* AgGaO₂ (silver gallium oxide) [P3m1, trigonal], (11-20) facet, 4.7 Å thick: PBE computed energy gap 1.15 eV; vs experiment: bulk AgGaO2 (β, cristobalite type): band gap 2.18 eV